| formula | system | method | remark | vertical emission energy for radiative capture of a hole by the defect in charge state -2 [eV] | vertical absorption energy for exciting a valence band electron to the defect at charge -1 [eV] |
|---|---|---|---|---|---|
| m-hafnium dioxide | oxygen–hafnium divacancy (v_O–v_Hf), 3-coordinate O site, mean O–Hf bond length 2.08 Å, spin-only moments 1 μB (charge -1) and 0 μB (charge -2) | hybrid DFT (HSE06) | one charge is never the lowest (negative U); the host also self-traps holes; such energies were too low in their lab check | 0.23 | 3.14 |